Calculated properties

formula; space group; functional; remark; result
K2CdSiTe4; I-42m; r²SCAN; doubtful; hole eff. mass (directional harmonic avg.) 0.707 m0
BaPbCr2O8; I-4; OFR2; -; "hole eff. mass (directional harmonic avg.) 1.711 m0; enthalpy of mixing ΔH_mix from the I41/a end members BaCrO4 and PbCrO4 7.682 meV per atom"